Crystal & Case & Method & Result \\
\hline
the gas-phase reaction Ru(C2H5)Cp(CO)2 + SiF(OH)(OSiH3)2 → Ru(OSiF(OSiH3)2)Cp(CO)2 + C2H6 & second reactant: a molecular model of a silanol beside a fluoride; surface modeled: silica & ωB97X-D3(BJ) & Ru–C bond distance (reacting bond, first reactant) 2.13 Å; Mayer bond order of the reacting Ru-C bond in the first reactant 0.91; Ru partial charge in the first reactant (Hirshfeld scheme) 0.33 e; second reactant's reacting H–O bond length 0.96 Å; Mayer bond order in reactant 2 of the H–O bond involved in the reaction 0.93 \\
transition state of the gas-phase ligand exchange Ru(CH3)Cp(CO)2 + AlCl3 → RuCpCl(CO)2 + Al(CH3)Cl2 & singlet reaction channel & ωB97X-D3(BJ) & r_Ru–C (breaking bond) 2.95 Å; Mayer bond order (MBO) of the Ru–C bond being broken 0.14; r_Al–Cl (breaking bond) 2.19 Å; Mayer bond order (MBO) of the Al–Cl bond being broken 0.85; distance between the Ru and Cl atoms of the bond being made 3.12 Å; Mayer bond order of the developing ruthenium–chlorine bond 0.19 \\
gas-phase protolysis Ru(CH2CHCH2)2(cod) + CH3OH → Ru(CH2CHCH2)(CH3O)(cod) + CH3CHCH2 & cod: 1,5-cyclooctadiene & ωB97X-D3(BJ) & Ru–C bond distance (reacting bond, first reactant) 2.17 Å; Mayer bond order of the reacting Ru-C bond in the first reactant 1.85; Ru partial charge in the first reactant (Hirshfeld scheme) 0.40 e; second reactant's reacting H–O bond length 0.96 Å; Mayer bond order in reactant 2 of the H–O bond involved in the reaction 0.98 \\
the transition state of the gas-phase protolysis Ru(C2H5)Cp(CO)2 + CH3OH → Ru(CH3O)Cp(CO)2 + C2H6 & singlet path, step 2 of 2 & ωB97X-D3(BJ) & scissile Ru–C bond distance 3.58 Å; Ru–C Mayer BO (bond cleaved in the reaction) 0.03; scissile H–O bond distance 2.83 Å; H–O Mayer BO (bond cleaved in the reaction) 0.00; Ru-O bond distance (bond that forms during the reaction) 2.45 Å; Ru–O Mayer BO (bond made in the reaction) 0.06 \\